Computed values

A substitutional Sb impurity at the Ta site in lanthanum orthotantalate (LaTaO₄) (Cmc2₁, No. 36) (1/4 substitution) was studied in HSE06, where its lattice parameter along the a axis equals 3.942 angstrom, its b-axis lattice constant equals 14.77 angstrom, its lattice parameter c equals 5.628 angstrom, its average nearest-neighbor distance at the 6-coordinate dopant site equals 1.975 angstrom and its relative variation of the volume per atom equals -0.318 %.

A substitutional Sc impurity at the Ca site in Al2 Ca1 Pt3 (P6/mmm, No. 191) (with 25% scandium) was studied in r²SCAN, where its lattice parameter along the a axis equals 5.547 angstrom, its lattice parameter c equals 3.965 angstrom, its average nearest-neighbor distance at the 18-coordinate dopant site equals 3.415 angstrom and its relative variation of the volume per atom equals -0.038 %.

A substitutional Al impurity at the Ge site (site 1 of 2) in Ge5 Sn1 Y8 (I4̄, No. 82) (with 10% aluminum) was studied in r²SCAN, where its lattice parameter along the a axis equals 8.975 angstrom, its lattice parameter c equals 8.900 angstrom, its average nearest-neighbor distance at the 8-coordinate dopant site equals 3.122 angstrom and its relative variation of the volume per atom equals 0.737 %.

Within r²SCAN, a substitutional Ru impurity at the Fe site (site 1 of 2) in Fe3 La1 O9 Sr2 (P3̄m1, No. 164) (1/9 substitution) is found to have a lattice parameter along the a axis of 5.470 angstrom, a lattice parameter c of 6.696 angstrom, an average nearest-neighbor distance at the 6-coordinate dopant site of 1.948 angstrom and a relative variation of the volume per atom of 1.458 %.